Task: estimate the r2SCAN result for GeSiO₄ [Cmmm, #65] (remark: doubtful: it includes the strain energy of another functional's geometry).
Answer: formation energy -2.35 eV/atom